Calculated properties

## C₁₀H₈CaF₄O₆ in C2/c
r2SCAN+rVV10 results
density ρ: 1.66 g cm⁻³

## Ba₅In₂Sb₆ in Pbam
r2SCAN+rVV10 results
C11: 67.7 GPa
C12: 17.8 GPa
C13: 18.1 GPa
C22: 55.3 GPa
C23: 23.7 GPa
C33: 65.5 GPa

## NbVO₄ in P2₁/c
r2SCAN+U results
energy separation to the next valence band of the same spin: 0.00 eV

## Ag₄AuIn in C2/m
DFT-r2SCAN results
bulk modulus B: 104 GPa